{"formula": "InSn2Te", "sg": "P-3m1", "xc": "r2SCAN", "formation enthalpy [eV/atom]": -0.22}